ordered In0.75Ga0.25As0.25Sb0.75 (Pmm2, no. 25); PBEsol; bulk modulus 47 GPa